compound; symmetry; case; theory; theoretical energy gap [eV]
La6As3BiSb2; C2/m; -; WC; 0.0
Hf2S3; -; thin film exposing the (010) face, t ≈ 11 Å, outermost S atoms replaced with O; PBEsol; 0.0